First-principles data

DFT-r2SCAN predicts that an O atom (bonded to 2 In, 1 Ga and 1 Zn; 3.03 Å from the defect) at an O vacancy (charge 0; the missing O was bonded to 1 In and 3 Zn; nearest metals Zn at 1.6 Å, In at 1.6 Å, Zn at 2.3 Å, Zn at 3.0 Å and Zn at 3.1 Å) in InGaZnO4 in a low-density amorphous state at 4.75 g/cm³ (remark: not checked against measurements; a learned potential made the glass; includes a lasting rearrangement of the glass; with the core hole its sign may differ) has an initial-state O 1s binding-energy shift (relative to its element's mean in the defect-free film) of 0.14 eV and an initial-state O 1s binding-energy shift (relative to the same atom without the defect) of -0.20 eV.